DFT results

## Y5Bi4Se (I4/m), (100) surface, ending in half a plane of YSe over YBi
r2SCAN+rVV10 results
E_surf: 0.9 J/m^2

## Ca19In8N7 (Fm-3m, no. 225), (110) facet, 3 Ca (out of Ca7N2) termination above Ca4N2 (out of Ca7N2) and 2 In
r²SCAN results
E_surf: 1.0 J/m^2

## tetragonal Sr2MgMoO6, (101) facet, a half-occupied layer of Mg termination above O
r²SCAN results
E_surf: 1.4 J/m^2

## Sc4PSe2S (P2/m, no. 10), (111) facet, Sc4PSe2S termination above Sc4PSe2S
r²SCAN results
E_surf: 0.7 J/m^2